Relaxed structures from a DFT study of randomly placed F atoms on Cu sites in Cu (Fm-3m); 5.8 per 100 lattice sites

They can include metastable forms, forms that only their symmetry keeps from distorting, and reference structures, such as a clean host or a free molecule. Many lattices were held, and may come from another functional. Learned potentials proposed many of the starting structures, and made any amorphous part.

A periodic cell (196 Cu and 12 F atoms), relaxed in PBEsol with the lattice free:
208
Lattice="3.5861 -8.9519 8.9086 3.5744 -7.1488 -10.673 12.5269 5.3648 0.0034" pbc="T T T"
Cu 3.576 -7.14 -10.661
Cu 5.369 -7.147 -8.888
Cu 7.171 -5.395 -8.877
Cu 10.722 -5.341 -8.854
Cu 12.52 -3.583 -8.857
Cu 16.106 -3.567 -8.878
Cu 14.324 -1.783 -8.863
Cu 8.974 -3.565 -8.802
F 6.586 -3.403 -7.256
Cu 5.362 -8.934 -7.093
Cu 8.935 -8.92 -7.073
Cu 7.144 -7.154 -7.1
Cu 10.759 -7.196 -7.095
Cu 3.568 -7.148 -7.093
Cu 5.345 -5.402 -7.105
Cu 8.948 -5.354 -7.117
Cu 12.539 -5.384 -7.096
Cu 16.107 -5.364 -7.113
Cu 10.757 -3.566 -7.098
Cu 14.307 -3.572 -7.114
Cu 12.525 -1.772 -7.099
Cu 14.305 0 -7.092
Cu 8.959 -3.556 -5.361
Cu 16.078 -3.57 -5.353
Cu 5.361 -10.744 -5.346
Cu 8.919 -10.718 -5.3
Cu 10.755 -8.983 -5.322
Cu 7.159 -8.946 -5.33
Cu 5.374 -7.157 -5.326
Cu 12.532 -7.183 -5.334
Cu 16.121 -7.148 -5.335
F 9.011 -6.747 -5.294
Cu 3.572 -5.367 -5.317
Cu 7.127 -5.351 -5.332
Cu 14.319 -5.371 -5.334
Cu 10.786 -5.322 -5.338
Cu 1.79 -3.578 -5.308
Cu 5.347 -3.578 -5.286
Cu 12.535 -3.565 -5.323
Cu 7.133 -1.776 -5.275
Cu 10.761 -1.773 -5.323
Cu 14.314 -1.776 -5.308
Cu 12.525 0.008 -5.316
Cu 8.961 -12.51 -3.552
Cu 14.291 -10.737 -3.583
Cu 8.958 -8.96 -3.563
Cu 12.548 -8.952 -3.557
Cu 16.105 -8.94 -3.551
Cu 3.597 -7.171 -3.566
Cu 10.761 -7.187 -3.567
Cu 14.325 -7.175 -3.551
Cu 5.382 -5.385 -3.555
Cu 12.529 -5.384 -3.553
Cu 7.188 -3.6 -3.594
Cu 10.725 -3.572 -3.558
Cu 14.316 -3.571 -3.557
Cu 3.607 -3.535 -3.551
Cu 5.373 -1.747 -3.567
Cu 7.157 -10.732 -3.544
Cu 10.75 -10.724 -3.532
F 5.168 -9.235 -3.453
Cu 7.153 -7.189 -3.546
Cu 17.9 -7.173 -3.54
Cu 16.065 -5.406 -3.548
Cu 8.953 -5.347 -3.528
Cu 8.962 -1.778 -3.549
Cu 12.509 -1.796 -3.544
Cu 7.177 0.024 -3.545
Cu 10.736 0.003 -3.535
Cu 12.495 1.825 -3.55
F 14.282 0.124 -3.066
F 16.306 -10.861 -1.9
F 7.02 -2.105 -1.856
Cu 8.962 -14.314 -1.757
Cu 10.724 -12.559 -1.795
Cu 7.175 -12.515 -1.769
Cu 8.932 -10.723 -1.768
Cu 12.605 -10.695 -1.801
Cu 14.345 -8.957 -1.763
Cu 7.193 -8.938 -1.757
Cu 10.75 -8.929 -1.774
Cu 5.382 -7.167 -1.767
Cu 8.96 -7.174 -1.785
Cu 12.534 -7.167 -1.779
Cu 16.124 -7.175 -1.777
Cu 3.666 -5.391 -1.795
Cu 7.176 -5.392 -1.779
Cu 10.754 -5.395 -1.789
Cu 14.314 -5.345 -1.805
Cu 5.342 -3.611 -1.77
Cu 8.987 -3.598 -1.764
Cu 12.529 -3.575 -1.775
Cu 1.789 -3.477 -1.753
Cu 14.313 -1.854 -1.785
Cu 3.593 -1.768 -1.775
Cu 10.732 -1.784 -1.759
Cu 5.369 0.036 -1.765
Cu 12.453 0.005 -1.75
Cu 12.527 3.593 -1.758
Cu 14.304 -12.513 -1.729
Cu 5.374 -10.761 -1.734
Cu 17.906 -8.928 -1.746
Cu 16.083 -3.571 -1.734
Cu 8.945 0.003 -1.749
Cu 10.738 1.807 -1.75
F 14.41 -0.04 -0.508
F 11.122 -11.053 -0.309
Cu 7.155 -14.322 0.024
Cu 8.902 -12.548 -0.022
Cu 7.167 -10.738 0.015
Cu 14.351 -10.712 0.042
Cu 5.393 -8.952 0.018
Cu 8.968 -8.95 0.013
Cu 12.6 -8.902 -0.001
Cu 16.111 -8.942 0.029
Cu 3.621 -7.184 0.032
Cu 7.167 -7.174 0.015
Cu 10.763 -7.182 0.007
Cu 17.892 -7.17 0.023
F 14.406 -6.734 0.011
Cu 5.387 -5.369 0.015
Cu 8.961 -5.386 -0.004
Cu 12.501 -5.354 0.005
Cu 16.157 -5.337 0.027
Cu 7.173 -3.592 0.018
Cu 10.743 -3.591 -0.006
Cu 14.321 -3.562 0.025
Cu 3.6 -3.541 0.009
Cu 1.793 -1.776 0.017
Cu 5.379 -1.759 0.013
Cu 8.951 -1.792 0.017
Cu 12.51 -1.805 0.026
Cu 3.588 0.011 -0.003
Cu 7.16 0.011 0.018
Cu 10.735 -0.004 0.029
Cu 5.372 1.798 0.04
Cu 8.934 1.787 0.032
Cu 12.513 1.807 0.031
Cu 10.751 3.558 0.031
Cu 5.305 -3.562 1.722
Cu 8.99 -3.581 1.748
Cu 7.128 -12.53 1.815
Cu 5.373 -10.731 1.803
Cu 8.907 -10.686 1.799
Cu 7.174 -8.953 1.807
Cu 10.755 -8.933 1.758
Cu 14.339 -8.936 1.792
Cu 5.385 -7.157 1.808
Cu 8.98 -7.175 1.794
Cu 12.536 -7.166 1.802
Cu 16.146 -7.16 1.836
Cu 3.585 -5.369 1.791
Cu 7.21 -5.429 1.753
Cu 10.754 -5.37 1.785
Cu 14.325 -5.347 1.832
Cu 1.795 -3.583 1.779
Cu 12.549 -3.584 1.782
Cu 16.113 -3.576 1.807
Cu 3.58 -1.779 1.798
Cu 7.168 -1.778 1.781
Cu 10.742 -1.797 1.805
Cu 14.326 -1.782 1.794
Cu 5.381 -0.014 1.811
Cu 8.937 -0.018 1.803
Cu 12.541 -0.001 1.783
Cu 10.733 1.777 1.797
F 12.089 -10.606 2.071
F 6.829 -3.801 3.164
Cu 7.159 -10.733 3.587
Cu 5.382 -8.936 3.582
Cu 8.979 -8.947 3.572
Cu 12.569 -8.913 3.604
Cu 3.582 -7.151 3.572
Cu 7.182 -7.154 3.584
Cu 10.764 -7.16 3.578
Cu 14.329 -7.159 3.575
Cu 5.344 -5.4 3.604
Cu 9.01 -5.394 3.555
Cu 12.541 -5.374 3.571
Cu 16.114 -5.371 3.582
Cu 3.569 -3.574 3.57
Cu 10.783 -3.585 3.557
Cu 14.331 -3.583 3.585
Cu 8.965 -1.825 3.58
Cu 12.548 -1.796 3.563
Cu 10.75 -0.023 3.573
Cu 14.322 -0.006 3.557
F 8.609 -3.739 4.88
Cu 10.77 -1.8 5.342
Cu 5.37 -10.72 5.353
Cu 7.177 -8.935 5.362
Cu 8.973 -7.153 5.356
Cu 12.543 -7.162 5.377
Cu 5.388 -7.146 5.356
Cu 3.575 -5.37 5.36
Cu 7.179 -5.362 5.368
Cu 10.775 -5.378 5.366
Cu 14.317 -5.357 5.369
Cu 12.529 -3.584 5.355
Cu 16.12 -3.569 5.351
Cu 14.318 -1.802 5.356
Cu 5.382 -8.931 7.132
Cu 3.587 -7.166 7.142
Cu 7.18 -7.136 7.128
Cu 12.523 -5.387 7.136
Cu 14.356 -3.577 7.119
Cu 10.747 -7.158 7.159
Cu 8.978 -5.366 7.153

A periodic cell (196 Cu and 12 F atoms), relaxed in PBEsol with the lattice free:
208
Lattice="3.6147 -7.0754 -10.7457 -10.821 3.5503 -7.1644 7.2111 10.6207 -3.5929" pbc="T T T"
Cu -1.643 3.57 -19.804
Cu 0.072 5.333 -19.704
Cu -5.37 -1.728 -17.938
Cu -3.579 0.084 -17.892
Cu -1.76 1.841 -17.917
Cu 0.089 3.554 -17.94
Cu -1.713 5.28 -17.907
Cu 1.833 5.337 -17.898
Cu 5.383 5.298 -17.907
Cu 0.044 7.065 -17.917
F -2.475 3.547 -16.818
F -0.296 8.695 -16.278
Cu 5.396 3.589 -16.2
Cu -5.389 -3.502 -16.132
Cu -7.189 -1.763 -16.118
Cu -3.602 -1.725 -16.135
Cu -5.412 0.026 -16.109
Cu 1.73 0.001 -16.149
Cu -1.809 0.052 -16.115
Cu -0.021 1.826 -16.112
Cu 3.54 1.788 -16.146
Cu 1.799 3.552 -16.112
Cu -3.619 5.231 -16.082
Cu 0.028 5.287 -16.101
Cu 3.616 5.314 -16.096
Cu -1.825 6.986 -16.11
Cu 1.829 7.087 -16.103
Cu -1.802 10.631 -16.108
Cu -3.597 1.82 -16.031
F 5.588 2.321 -14.592
F -0.304 -3.663 -14.474
Cu 3.412 -0.003 -14.4
Cu -3.612 -3.52 -14.312
Cu -5.374 -1.753 -14.331
Cu 1.702 -1.813 -14.332
Cu -1.833 -1.735 -14.321
Cu -7.202 -0.02 -14.295
Cu -3.606 0.022 -14.306
Cu -0.047 0.011 -14.344
Cu -5.426 1.756 -14.274
Cu -1.799 1.806 -14.3
Cu 1.749 1.794 -14.335
Cu -0.015 3.546 -14.315
Cu 3.565 3.534 -14.301
Cu 7.303 3.523 -14.323
Cu -5.432 5.332 -14.258
Cu -1.785 5.271 -14.319
Cu 1.813 5.3 -14.315
Cu 5.413 5.299 -14.302
Cu -3.574 7.037 -14.335
Cu 0.025 7.034 -14.31
Cu 3.603 7.075 -14.302
Cu -1.777 8.818 -14.318
Cu 1.817 8.834 -14.307
Cu -3.621 3.546 -14.218
Cu 5.413 0.421 -13.224
Cu 3.431 -1.692 -12.584
Cu 1.669 0.013 -12.554
Cu -3.547 8.812 -12.567
Cu -1.753 10.609 -12.573
Cu 0.02 -5.342 -12.502
Cu -1.818 -3.545 -12.488
Cu 1.756 -3.544 -12.506
Cu -3.601 -1.771 -12.514
Cu -0.039 -1.774 -12.505
Cu -5.392 -0.023 -12.505
Cu -1.799 -0.003 -12.506
Cu -7.188 1.734 -12.493
Cu 7.391 1.741 -12.546
Cu -3.59 1.765 -12.504
Cu -0.025 1.793 -12.512
Cu 3.48 1.751 -12.52
Cu 5.417 3.431 -12.486
Cu -5.438 3.549 -12.481
Cu -1.798 3.548 -12.505
Cu 1.795 3.54 -12.508
Cu 9.073 3.525 -12.538
Cu -3.581 5.31 -12.504
Cu 0.014 5.288 -12.517
Cu 3.637 5.272 -12.521
Cu 7.193 5.257 -12.521
Cu -5.359 7.081 -12.533
Cu -1.76 7.054 -12.533
Cu 1.821 7.055 -12.521
Cu 5.42 7.064 -12.513
Cu 0.025 8.83 -12.548
Cu 3.626 8.832 -12.511
F 5.446 -2.46 -12.317
F 6.498 -0.097 -11.412
F 3.999 -0.137 -11.233
Cu 8.979 5.277 -10.779
Cu -5.288 8.836 -10.771
Cu -1.764 8.833 -10.757
Cu -3.506 10.623 -10.808
Cu -1.796 12.416 -10.755
Cu 1.799 -5.332 -10.733
Cu -0.011 -3.564 -10.72
Cu 3.562 -3.516 -10.708
Cu -1.803 -1.781 -10.713
Cu 1.756 -1.777 -10.717
Cu -7.193 -0.015 -10.741
Cu -3.605 -0.008 -10.722
Cu -0.013 0.004 -10.71
Cu 5.38 1.678 -10.717
Cu -8.978 1.781 -10.745
Cu -5.411 1.767 -10.743
Cu -1.808 1.773 -10.717
Cu 1.764 1.762 -10.706
Cu 7.226 3.443 -10.739
Cu -3.61 3.543 -10.718
Cu -0.002 3.548 -10.713
Cu 3.616 3.483 -10.731
Cu -7.225 3.571 -10.735
Cu -5.408 5.341 -10.731
Cu -1.789 5.306 -10.719
Cu 1.825 5.292 -10.734
Cu 5.422 5.262 -10.741
Cu -3.564 7.074 -10.741
Cu 0.025 7.055 -10.732
Cu 3.624 7.059 -10.738
Cu 7.216 7.051 -10.735
Cu 1.814 8.835 -10.738
Cu 0.02 10.582 -10.726
Cu 5.369 -1.625 -10.462
Cu -7.056 8.979 -9.061
Cu -5.378 -0.035 -8.952
Cu 5.416 3.453 -8.959
Cu -8.977 3.551 -8.979
Cu -5.387 3.56 -8.958
Cu -7.173 5.347 -8.959
Cu 3.634 5.273 -8.958
Cu 7.229 5.253 -8.973
Cu 5.434 7.059 -8.96
Cu 0.006 8.828 -8.957
Cu -3.552 8.854 -8.957
Cu -1.763 10.631 -8.984
Cu 0.001 12.406 -8.953
Cu 1.8 -3.575 -8.941
Cu -0.001 -1.778 -8.925
Cu 3.549 -1.78 -8.875
Cu -1.812 -0.001 -8.937
Cu 1.79 -0.007 -8.936
Cu 3.569 1.741 -8.917
Cu -3.609 1.766 -8.945
Cu -0.004 1.775 -8.928
Cu -1.801 3.544 -8.936
Cu 1.818 3.546 -8.934
Cu -3.612 5.331 -8.949
Cu 0.01 5.308 -8.931
Cu -5.416 7.132 -8.95
Cu -1.788 7.07 -8.937
Cu 1.823 7.057 -8.946
Cu 3.621 8.849 -8.949
Cu 1.813 10.616 -8.941
Cu 5.343 0.027 -8.735
F -7.021 1.766 -8.611
Cu 3.653 7.079 -7.254
Cu 1.799 -1.835 -7.163
Cu -0.051 0.015 -7.17
Cu 1.795 1.819 -7.155
Cu -3.619 3.547 -7.166
Cu -10.782 3.573 -7.196
Cu -7.221 3.597 -7.159
Cu -5.42 5.343 -7.174
Cu -1.822 5.302 -7.156
Cu 5.484 5.255 -7.213
Cu -3.632 7.115 -7.174
Cu 7.274 7.059 -7.204
Cu 1.767 8.84 -7.195
Cu -1.804 8.85 -7.168
Cu 5.48 8.869 -7.192
Cu -0.014 10.623 -7.173
Cu 3.617 10.604 -7.154
Cu -1.791 -1.776 -7.136
Cu -3.602 -0.011 -7.147
Cu 3.566 0.001 -7.088
Cu -5.358 1.764 -7.11
Cu -1.808 1.779 -7.149
Cu 0.006 3.541 -7.148
Cu 3.608 3.538 -7.132
Cu 1.784 5.309 -7.142
Cu -0.003 7.069 -7.141
F 1.717 -0.042 -5.724
F 3.68 5.615 -5.651
Cu 0.006 -1.779 -5.369
Cu -3.596 1.756 -5.378
Cu -1.813 3.537 -5.378
Cu -5.467 3.564 -5.408
Cu -3.645 5.332 -5.404
Cu -0.036 5.29 -5.353
Cu 5.603 7.073 -5.433
F 3.464 8.186 -5.436
Cu 7.278 8.883 -5.417
Cu 5.443 10.633 -5.393
Cu -1.791 0.011 -5.341
Cu -0.022 1.797 -5.321
Cu 3.599 1.821 -5.315
Cu 1.78 3.531 -5.327
Cu 1.653 7.099 -5.264
Cu 3.805 7.039 -3.711
Cu -1.803 1.751 -3.551
Cu -0.067 3.535 -3.553
Cu 3.645 3.601 -3.609
Cu 1.754 5.321 -3.611
Cu 5.53 8.869 -3.622
Cu 0.047 0.037 -3.548
Cu 1.836 1.84 -3.513
F 0.594 2.426 -1.672

A periodic cell (196 Cu and 12 F atoms), relaxed in PBEsol with the lattice free:
208
Lattice="-0.0003 7.0934 10.7373 0.0008 -10.6472 7.1629 14.3729 -0.001 0.0003" pbc="T T T"
F 10.441 -1.761 1.643
Cu 3.611 -1.771 1.777
Cu 7.185 -1.759 1.784
Cu 14.357 -1.781 1.758
Cu 1.783 -0.012 1.783
Cu 5.384 0.015 1.808
Cu 12.598 -0.012 1.772
Cu 8.98 0.066 1.794
Cu 14.345 -3.553 3.547
Cu 7.213 -3.528 3.546
Cu 1.841 -1.78 3.547
Cu 12.52 -1.782 3.528
Cu 1.783 -5.298 3.574
Cu 12.574 -5.305 3.569
Cu 3.595 -3.529 3.576
Cu 10.791 -3.549 3.583
Cu 5.395 -1.772 3.585
Cu 8.976 -1.774 3.6
Cu 3.597 -0.02 3.597
Cu 7.2 0.008 3.573
Cu 10.782 0.01 3.577
Cu 14.363 -0.014 3.562
Cu 1.798 1.726 3.594
Cu 12.567 1.744 3.569
Cu 5.379 1.77 3.602
Cu 9.01 1.799 3.587
F 0.103 -1.749 5.084
Cu 5.357 -7.061 5.243
Cu 9.027 -7.081 5.326
Cu 3.585 -5.291 5.299
Cu 7.23 -5.294 5.318
Cu 5.445 -3.53 5.339
Cu 12.567 -0.02 5.35
Cu 1.797 -7.078 5.372
Cu 12.589 -7.08 5.362
Cu 10.779 -5.317 5.381
Cu 14.365 -5.303 5.373
Cu 9.004 -3.555 5.368
Cu 1.766 -3.533 5.36
Cu 12.564 -3.536 5.372
Cu 3.603 -1.81 5.414
Cu 7.202 -1.764 5.382
Cu 10.781 -1.774 5.365
Cu 1.828 -0.034 5.403
Cu 5.392 -0.013 5.369
Cu 8.993 -0.001 5.365
Cu 3.581 1.768 5.387
Cu 7.191 1.768 5.374
Cu 10.796 1.788 5.368
Cu 5.376 3.548 5.394
Cu 1.806 3.558 5.412
Cu 12.561 3.561 5.432
Cu 0.012 1.67 5.453
F 6.633 -7.363 6.892
Cu 0.004 -7.104 7.148
Cu 12.592 -5.291 7.145
Cu 5.564 -5.242 7.14
Cu 7.19 -0.006 7.148
Cu 10.801 0.002 7.116
Cu 8.991 1.782 7.118
Cu 3.578 -10.629 7.164
Cu 7.204 -10.621 7.175
Cu 10.798 -10.615 7.157
Cu 5.325 -8.947 7.21
Cu 12.594 -8.861 7.167
Cu 1.796 -8.838 7.172
Cu 9.031 -8.846 7.163
Cu 10.839 -7.078 7.151
Cu 1.671 -5.344 7.172
Cu 8.995 -5.334 7.153
F 3.524 -4.289 7.2
Cu 7.242 -3.531 7.175
Cu 10.778 -3.542 7.184
Cu 14.364 -3.521 7.171
Cu 1.83 -1.803 7.207
Cu 5.408 -1.796 7.17
Cu 8.994 -1.756 7.165
Cu 12.557 -1.778 7.181
Cu 0.005 -0.058 7.155
Cu 3.593 -0.034 7.167
Cu 1.796 1.754 7.173
Cu 5.386 1.76 7.156
Cu 12.583 1.753 7.171
Cu 0.003 3.546 7.195
Cu 3.593 3.543 7.172
Cu 10.779 3.54 7.177
Cu 7.196 3.553 7.158
F 4.165 -6.819 7.301
F 8.563 -7.099 8.416
F 0.271 5.387 8.829
Cu 0.008 -8.901 8.93
Cu 12.596 -7.087 8.939
Cu 12.57 -3.532 8.948
Cu 3.623 -1.826 8.932
Cu 10.753 -1.767 8.919
Cu 14.363 -1.797 8.943
Cu 5.389 -0.022 8.935
Cu 12.61 -0.006 8.928
Cu 10.794 1.747 8.938
Cu 3.614 1.771 8.938
Cu 7.145 1.796 8.933
Cu 14.359 1.784 8.948
Cu 1.821 3.525 8.945
Cu 5.399 3.568 8.942
Cu 8.987 3.567 8.94
Cu 3.61 5.338 8.943
Cu 7.184 5.348 8.938
Cu 10.79 5.341 8.948
Cu 3.543 -8.872 8.992
Cu 7.198 -8.851 8.995
Cu 10.82 -8.847 8.963
Cu 1.74 -7.106 8.977
Cu 3.544 -5.347 9.043
Cu 7.22 -5.347 8.985
Cu 10.801 -5.338 8.953
Cu 5.442 -3.572 8.98
Cu 9.004 -3.556 8.962
Cu 1.746 -3.547 8.971
Cu 7.212 -1.768 8.951
Cu 12.55 3.534 8.953
Cu 5.386 -7.107 9.062
F 8.951 0.472 9.102
F 1.689 0.066 9.274
F 14.225 -5.685 9.437
F 10.724 -0.44 10.573
Cu 10.807 -7.092 10.744
Cu 9.004 -5.349 10.743
Cu 7.223 -3.556 10.744
Cu 10.79 -3.566 10.734
Cu 3.588 -3.547 10.731
Cu 1.806 -1.791 10.739
Cu 5.395 -1.789 10.726
Cu 3.626 -0.007 10.745
Cu 5.387 1.774 10.723
Cu 12.575 1.774 10.731
Cu 10.789 3.526 10.704
Cu 3.6 3.561 10.72
Cu 7.189 3.56 10.726
Cu 14.369 3.558 10.712
Cu 1.823 5.328 10.747
Cu 5.398 5.342 10.734
Cu 8.952 5.336 10.693
Cu 12.581 5.327 10.708
Cu 3.545 -7.104 10.769
Cu 7.185 -7.102 10.794
Cu 1.775 -5.308 10.763
Cu 5.4 -5.322 10.754
Cu 12.572 -5.306 10.762
Cu 14.368 -3.52 10.762
Cu 8.964 -1.785 10.751
Cu 12.605 -1.792 10.752
Cu 7.158 -0.006 10.757
Cu 14.329 0 10.762
Cu 1.801 1.816 10.755
Cu 8.99 1.8 10.778
F 14.311 -7.4 11.219
Cu 8.995 -7.089 12.527
Cu 3.591 -5.319 12.528
Cu 7.198 -5.318 12.534
Cu 10.794 -5.326 12.532
Cu 9.008 -3.551 12.532
Cu 1.785 -3.536 12.535
Cu 5.393 -3.547 12.52
Cu 12.584 -3.549 12.537
Cu 3.593 -1.77 12.519
Cu 7.195 -1.774 12.516
Cu 0.011 -1.748 12.536
Cu 1.807 0.008 12.527
Cu 5.387 0 12.529
Cu 8.982 0.001 12.543
Cu 12.582 0.008 12.535
Cu 0.005 1.771 12.514
Cu 3.592 1.786 12.506
Cu 7.183 1.773 12.512
Cu 10.795 1.777 12.514
Cu 8.976 3.524 12.516
Cu 1.787 3.56 12.517
Cu 5.391 3.556 12.51
Cu 12.579 3.55 12.493
Cu 14.372 -5.287 12.586
Cu 10.794 -1.789 12.564
Cu 1.835 -5.304 14.294
Cu 5.395 -5.312 14.317
Cu 8.995 -5.313 14.32
Cu 12.571 -5.319 14.337
Cu 3.601 -3.536 14.308
Cu 7.194 -3.542 14.308
Cu 10.79 -3.547 14.327
Cu 14.368 -3.511 14.33
Cu 1.802 -1.756 14.324
Cu 5.394 -1.774 14.301
Cu 8.997 -1.768 14.311
Cu 12.585 -1.764 14.325
Cu 0.004 0.02 14.318
Cu 3.58 0.017 14.31
Cu 7.2 0.01 14.302
Cu 10.805 0.01 14.295
Cu 5.395 1.802 14.29
Cu 9.007 1.779 14.299
Cu 1.84 -3.5 16.117
Cu 5.398 -3.523 16.109
Cu 8.995 -3.525 16.118
Cu 12.561 -3.527 16.115
Cu 0.008 -1.763 16.11
Cu 3.592 -1.752 16.102
Cu 7.223 -1.784 16.074
Cu 10.782 -1.747 16.109
Cu 0.001 -3.56 17.874
